{"formula": "aluminum-substituted ZrO2 in the ferroelectric o-phase (Pca21) with a cation doping level of 12.5%, a compensating vacancy concentration of 3.12% of O sites and sequential dopant filling of adjacent (001) cation layers", "case": "stress-free, Zr28Al4O62 cell, single domain, axis 1 the long one and 3 along the polarization as counted from fluorite", "xc": "HSE06", "remark": "not checked against measurements; the polar phase is strongly distorted", "elastic constant C11 [GPa]": 238, "elastic constant C22 [GPa]": 366, "elastic constant C33 [GPa]": 371, "elastic constant C23 [GPa]": 119, "elastic constant C13 [GPa]": 60, "elastic constant C12 [GPa]": 94}
{"formula": "the aqueous cleavage of the Si-O bond of Si(OSiH3)(OH)2-OSiH3 (a cluster model of SiO2) by HF2⁻", "case": "6 further explicit waters, etchant at 1 mol/L, associative path", "xc": "LC-ωPBE-D3(BJ)/SMD//B3LYP-D4", "remark": "this method missed its lab check", "Gibbs energy barrier at 25 °C (largest rise from the reactants or any minimum reached first) [kJ/mol]": 46.9, "log10 of the Eyring rate per bond in s⁻¹ (25 °C, 1 mol/L of etchant)": 4.6}
{"formula": "wurtzite AlN", "sg": "P6_3mc, no. 186", "case": "pair made of beryllium on the aluminum site and sulfur on the nitrogen site, charge +1, spin 1/2, about Cs symmetry, nucleus: S with 1 Be at 2.04 Å and 3 Al at 2.21 to 2.30 Å, part of the defect, 3.11 Å from the atom with the most spin", "xc": "HSE06", "remark": "the isotropic part lacks core polarization", "isotropic ³³S hyperfine coupling a [MHz]": 7.97, "axial ³³S hyperfine coupling b (A∥ = a + 2b) [MHz]": 4.21}
{"formula": "initially bare (110)-oriented GaAs after a surface uptake of 8.9 × 10¹⁴ HCl/cm²", "case": "1.35 nm² cell", "xc": "r2SCAN+rVV10", "remark": "a rebuilt layer, which a real surface needn't reach; this method missed its lab check on level shifts", "highest occupied level of the slab's upper half (relative to vacuum) [eV]": -5.54, "lowest unoccupied level of the slab's upper half (relative to vacuum) [eV]": -3.91}
{"formula": "amorphous In-Zn oxide (In:Zn = 1:5)", "case": "O atom (bonded to 2 In and 2 Zn; 3.71 Å from the defect) at an O vacancy holding one H (charge +1; as H on metal; the missing O was bonded to 2 In and 2 Zn; nearest metals Zn at 2.0 Å, In at 2.2 Å, Zn at 2.3 Å, In at 2.4 Å and In at 2.8 Å)", "xc": "HSE06 on r2SCAN geometries", "remark": "such values missed their lab check; a learned potential made the glass", "quadrupole coupling C_Q of ¹⁷O [MHz]": -2.84}
{"formula": "SiH2I2* → SiH2I* + I* on F-precovered, Si-terminated Mo3Si(110) (14.8 F/nm²)", "case": "1.35 nm² cell", "xc": "optB88-vdW//rev-vdW-DF2", "remark": "the same calculation in rev-vdW-DF2 missed its lab check on clean surfaces' barriers; the layer has a lower arrangement that the search missed; the surface itself rearranges; counts from the reactant's rearranged layer; the top may be too high, as its layer is in a higher form than the reactant's; may include a further rebuilding of the surface; only an estimate, as no saddle converged", "energy of the transition state relative to the gas-phase reactant [eV]": 2.02}
{"formula": "bare, unpassivated (111) Cu2O", "case": "C atom (in CH3; bonded to 3 H, and to Cu of the surface) of reacted Hf(MeCp)2Me(OMe) (split into C13H17HfO (on O) and CH3 (on Cu)), coverage 0.81 per nm²", "xc": "r2SCAN+rVV10", "remark": "another termination may be more stable; the surface is metastable, as it has a lower form; includes a rearrangement of the slab; other products may be lower", "shortest bond length C-H [Å]": 1.09, "longest bond length C-H [Å]": 1.10, "bond length C-Cu (to the surface) [Å]": 1.89, "height above the adsorbate-free surface's top heavy atom [Å]": 1.3}
{"formula": "α-cristobalite SiO2(101) with 4.9 single silanols per nm²", "case": "reaction O-ZrI3* + H2O → O-ZrI2(OH)* + HI (co-reactant's ligand exchange; following O-H* + ZrI4 → O-ZrI3* + HI; the grafted Zr is bonded to one O and one OH of the surface), 1.63 nm² cell", "xc": "r2SCAN+rVV10", "highest occupied level of the slab (before the step, relative to vacuum) [eV]": -6.88, "lowest unoccupied level of the slab (before the step, relative to vacuum) [eV]": -3.87, "change in the cell's outward dipole (at the transition state, from the surface before the step) [e Å]": -0.19}
{"formula": "oxygen interstitial near the interface between monoclinic HfO2(001) and amorphous SiO2", "case": "5.5 Å into the amorphous SiO2 from interface 1, bonded to 1 O at charge +2, bonded to 2 Si at charge -2", "xc": "TASK", "remark": "one site in one model; one charge is only metastable; includes a wider rearrangement of the stack; not converged with the cell's size; its depth differs with its charge; the same calculation in HSE06 missed its lab check", "transition level above valence band of monoclinic HfO2 (-1/-2) [eV]": -0.36}
{"formula": "m-HfO2", "case": "pair made of lanthanum on the hafnium site and a copper interstitial defect, net spin 1 μB at charge +1 and 0 μB at charge 0", "xc": "r2SCAN", "remark": "one vibration describes it poorly; the host also self-traps holes; from an extrapolated curve; such barriers missed their lab check, and real ones can be far lower", "classical capture barrier from the configuration-coordinate curves (hole capture at charge 0) [eV]": 0.03}
{"formula": "NiSi2", "sg": "Fm-3m, no. 225", "case": "ruthenium on the nickel site, rich limits set by the pure elements or spontaneous vacancies, ignoring other compounds", "xc": "RPBE on r2SCAN geometries", "remark": "not checked against measurements", "solution energy (Ni-rich, Ru from bulk Ru) [eV]": -0.46, "solution energy (Si-rich, Ru from bulk Ru) [eV]": -1.40}
{"formula": "CdF2 in its bulk form", "sg": "Fm-3m", "case": "etch reaction CdF2(s) + HNMe2(g) → CdF(NMe2)(g) + HF(g)", "xc": "ωB97M-V//r2SCAN+rVV10", "remark": "only r2SCAN+rVV10 has a lab check's verdict", "overall reaction energy per atom removed [eV]": 3.83}
{"formula": "amorphous GaZnO_x (Ga/Zn = 1/1)", "case": "O atom (bonded to 2 Ga and 1 Zn; 3.95 Å from the defect) at interstitial H (charge -1; as a hydroxyl; nearest metals Zn at 2.4 Å, Ga at 2.5 Å, Ga at 2.6 Å, Zn at 2.7 Å and Ga at 3.0 Å)", "xc": "r2SCAN", "remark": "such values missed their lab check; a learned potential made the glass; metals trap two of the electrons; includes a lasting rearrangement of the glass", "quadrupole coupling C_Q of ¹⁷O [MHz]": -5.59, "field-gradient asymmetry η": 0.43}
{"formula": "t-Hf0.5Zr0.5O2 (100) slab in vacuum (P42/nmc, 8 cation layers)", "case": "indexed on a 3.6 × 3.6 × 5.2 Å cell, Hf and Zr in alternate planes, with 3 × (O replaced by 2 F) on each face per 37 Å² cell", "xc": "r2SCAN+rVV10", "remark": "not checked against measurements; it may have no barrier to the lower form; only metastable", "polar displacement of the cations relative to the anions in the film's middle (out-of-plane magnitude) [Å]": 0.024}
{"formula": "Ti5Si3", "sg": "P6_3/mcm, no. 193", "case": "vacancy-mediated migration of osmium, on Ti's site, paired with a vacancy of Ti", "xc": "PBEsol on r2SCAN geometries", "remark": "not checked against measurements", "solute-vacancy binding energy (positive if they attract) [eV]": 0.14}
{"formula": "monoclinic ZrO2 (P21/c)", "case": "clamped to the polar phase's (101) plane at -3% biaxial strain, in its own lowest orientation", "xc": "LDA", "remark": "not checked against measurements; the monoclinic phase is strongly distorted", "energy relative to the polar Pca21 film [meV per formula unit]": 3.6}
{"formula": "bare Ga2O3(010) in its β phase", "case": "ordered monolayer of the sulfonic acid C18H38O3S (R-SO3H → RSO3* + H*, R = octadecyl, H* on a surface anion), 2.91 molecules per nm², 2 per cell", "xc": "rev-vdW-DF2", "remark": "this kind of calculation missed its lab check; such tilts were far too large", "mean tilt of the tails from the surface normal [degrees]": 57.5}
{"formula": "wurtzite ZnO", "sg": "P63mc", "case": "Ag on Zn's site next to Ga on Zn's site, in its lowest form at each charge", "xc": "HSE06", "remark": "not checked against measurements", "relaxation volume (charge +1, Fermi level at the valence band top) [Å³]": 7.2, "relaxation volume (charge +1, Fermi level at the conduction band bottom) [Å³]": 9.8, "slope of the formation energy with tensile biaxial strain in the (001) plane (charge +1, Fermi level at the valence band top) [meV/%]": -138, "slope of the formation energy with tensile strain under uniaxial stress along [100] (charge +1, Fermi level at the valence band top, minimum over orientations) [meV/%]": -64, "slope of the formation energy with tensile strain under uniaxial stress along [100] (charge +1, Fermi level at the valence band top, maximum over orientations) [meV/%]": -22}
{"formula": "As dangling bond (backed by two Ga and one Al) with added SH near the interface of Al2O3 on As-terminated GaAs(001)", "case": "1.0 Å into the GaAs from interface 2, the lower As-terminated (001) face of GaAs against Al2O3", "xc": "r2SCAN", "remark": "one site in one model; the site was built around H, so may be tight; a lower structure may be missing; the passivant also bonds to other atoms; not checked against measurements", "passivation reaction energy (negative if exothermic) exchanging atoms with orthorhombic S8 and H2 molecules (Fermi level at mid-gap of GaAs) [eV]": 0.02, "passivation reaction energy (negative if exothermic) from H2S, releasing 1/2 H2 (Fermi level at mid-gap of GaAs) [eV]": 0.30}
{"formula": "reaction Mo(CH2CHCH2)Cp(CO)2* + O* → Mo(CH2CHCH2)(CO)2* + cyclo[CH(O)CHCHCHCH]* on Mo(110) precovered with 4.6 O per nm²", "case": "1.75 nm² cell", "xc": "rev-vdW-DF2", "remark": "this method missed its lab check on clean surfaces' barriers; the barrier may be too low, as DFT didn't follow the whole path; DFT didn't follow the whole path", "activation barrier from the separately adsorbed reactants [eV]": 3.63}
{"formula": "a bilayer of WSSe (S-W-Se from the bottom) on WSSe (Se-W-S from the bottom) sliding from AbA BcB to AbA CaC stacking", "case": "at +4% biaxial strain, sites lettered from the bottom, anions in capitals", "xc": "r2SCAN+rVV10", "remark": "this method missed its lab check", "width of a shear domain wall (Frenkel-Kontorova model) [nm]": 3.77}
{"formula": "amorphous InGa3Zn2O8 capped with amorphous Al2O3", "case": "Al atom (bonded to 4 O at 1.74 to 1.78 Å; 2.2 Å from the defect's centre; 0.1 Å into the amorphous InGa3Zn2O8 from the interface) at an O vacancy (charge 0; 0.2 Å into the amorphous InGa3Zn2O8 from the interface) in a stack", "xc": "HSE06", "remark": "one small model of the interface", "intrinsic-atomic-orbital (IAO) charge of Al (ground state) [e]": 1.28}
{"formula": "gaseous ZnH(tBu)", "case": "name: (tert-butyl)hydridozinc", "xc": "binary-encounter-Bethe (BEB) theory on Hartree-Fock orbitals with an ωB97M-V threshold", "remark": "this method missed its lab check", "peak total electron-impact ionization cross section [Å²]": 14.1}
{"formula": "inward diffusion of O at the Pd(111) surface", "case": "the most weakly bound atom of an adsorbed layer of 10.1 O atoms/nm² (6 per cell), with the others left on the surface, from its most stable site on the surface to that up to 2.15 Å deep", "xc": "RPBE + harmonic transition-state theory on rescaled rev-vdW-DF2 geometries and vibrations", "remark": "not checked against measurements; the highest saddle may be that of a move along the surface; rough, as the saddle is mainly a motion of other atoms; the saddle leads to a state with another adatom moved", "log10 of the rate constant in s⁻¹ (200 °C)": 7.4, "log10 of the rate constant in s⁻¹ (300 °C)": 8.4, "log10 of the rate constant in s⁻¹ (400 °C)": 9.1}
{"formula": "reaction in water of the H2F3⁻ anion with the silicon nitride model compound Si(NH2)(OH)2-NH2 to break the Si–N bond", "case": "3 further explicit waters, etchant at 1 mol/L, an alternative to the lowest path found, associative path", "xc": "LC-ωPBE-D3(BJ)/SMD//B3LYP-D4", "remark": "this method missed its lab check; ωB97M-V's Si-N barriers are far below those from measured etch rates", "Gibbs energy barrier at 25 °C (largest rise from the reactants or any minimum reached first) [kJ/mol]": 37.1}
{"formula": "amorphous In-Ga-Zn oxide (In:Ga:Zn = 1:4:1)", "case": "In atom (bonded to 5 O; 3.58 Å from the defect) at interstitial H (charge -1; as H on metal; nearest metals Ga at 1.7 Å, Ga at 1.8 Å, Ga at 2.7 Å, Ga at 2.9 Å and Zn at 3.2 Å)", "xc": "LAK on r2SCAN geometries", "remark": "such values missed their lab check, which had only other elements; a learned potential made the glass; usually not the lowest form at this charge", "quadrupole coupling C_Q of ¹¹⁵In [MHz]": 270}
{"formula": "MoSi2", "case": "surface step with line direction [1-10] on the (110) plane, C11b structure, unreconstructed, one layer high, from the vicinal (3 3 -2) surface with terraces 11.7 Å wide, third lowest-energy edge termination in PBEsol at midway chemical potentials, whose least coordinated atom is Mo with 5 neighbours, with 1 fewer Si atom per period than the crystal and its terraces would have, for the Mo atom with 9 neighbours within 3.13 Å", "xc": "PBEsol", "outward displacement from the bulk site (normal to the vicinal surface) [Å]": -0.05, "mean change in its bond lengths from the bulk [%]": -0.6, "centre of its occupied d states (relative to the Fermi level) [eV]": -2.55}
{"formula": "the aqueous cleavage of the Zr-O bond of ZrF3-OZr(OH)3 (a cluster model of ZrO2) by OH⁻", "case": "3 further explicit waters, etchant at 1 mol/L, hydrolysis", "xc": "ωB97M-V/SMD//B3LYP-D4", "remark": "this method missed its lab check; the metal has fewer neighbors than in many solids, so may react far more easily than its film; the metal may hold too few waters; ωB97M-V's barriers on metals are below measured ones; forms with a further bridge, which can be much lower, were left out", "gas-phase electronic part of the Gibbs energy barrier at 25 °C [kJ/mol]": 57.5, "continuum solvation part of the Gibbs energy barrier at 25 °C [kJ/mol]": -1.5, "zero-point part of the Gibbs energy barrier at 25 °C [kJ/mol]": 2.8}
{"formula": "RuTi", "sg": "Pm-3m, no. 221", "case": "vacancy-mediated migration of beryllium, on Ti's site, paired with a vacancy of Ti", "xc": "RPBE on r2SCAN geometries", "remark": "the same calculation in r2SCAN missed its lab check; may not be converged with the cell's size; an upper bound", "activation energy of diffusion at a fixed vacancy concentration [eV]": 2.83}
{"formula": "the reaction Ir(CH2CHCH2)(CO)2* → Ir(CO)2* + CH2CHCH2* on Ir(100)", "xc": "harmonic transition-state theory on optB88-vdW//rev-vdW-DF2", "remark": "the same calculation in rev-vdW-DF2 missed its lab check on barriers", "log10 of the forward rate constant in s⁻¹ (200 °C)": 11.3, "log10 of the forward rate constant in s⁻¹ (300 °C)": 11.5, "log10 of the forward rate constant in s⁻¹ (400 °C)": 11.7, "log10 of the backward rate constant in s⁻¹ (300 °C, per site at unit coverages)": 8.0}
{"formula": "ordered Mg0.125Zn0.875Se", "sg": "F-43m, no. 216", "case": "carbon interstitial defect, an ordered alloy", "xc": "DD-RSH-CAM", "remark": "a lower state may be missing; this method missed its lab check on levels", "zero phonon line (electron capture at charge +1) [eV]": 1.86, "relaxation energy (electron capture at charge +1) [eV]": 0.54, "mean phonon energy (electron capture at charge +1) [meV]": 50, "lower bound on the Huang Rhys factor (electron capture at charge +1)": 10.8, "classical barrier to nonradiative capture (electron capture at charge +1) [eV]": 0.80, "emission peak if radiative (electron capture at charge +1) [eV]": 1.32}
{"formula": "B/P co-doped amorphous silica (3 B and 2 P per 14 Si, Si28B6P4O75 supercell)", "case": "reaction Si-O + HBr → Si-Br + H-O of one molecule with one Si-O bond, mean over 3 typical bonds", "xc": "rev-vdW-DF2 on r2SCAN+rVV10 geometries", "remark": "the same calculation in r2SCAN+rVV10 missed its lab check on reaction energies; the glass is a bond-switching model; at some sites the attacked bond doesn't fully break", "reaction energy (from the free gas and the empty glass, negative if favourable) [eV]": 1.09}